Computed values

Crystal & Space group & Functional & Largest local magnetic moment (spin contribution) [Bohr magnetons] \\
\hline
AlFeCu2O4 & P-31m & GAM & 3.997 \\